DFT results

We ran r2SCAN meta-GGA on the (001) surface of HfTiN [C2/m] (9.7 Å film) and found that its surface energy is 1.95 J/m².